At the HISS level, an O vacancy with added N near the interface of orthorhombic HfO2(100) on amorphous SiO2 (0.3 Å into the orthorhombic HfO2 from interface 1) (remark: one site in one model; the defect moves or rebonds away from this site; includes a wider rearrangement of the stack; not checked against measurements) shows a ΔE_pass vs. N2 molecules (exothermic < 0), E_F at midgap of o-HfO2 of 0.89 eV and a passivation reaction energy (negative if exothermic) from NH3, releasing 3/2 H2 (Fermi level at mid-gap of orthorhombic HfO2) of 2.11 eV.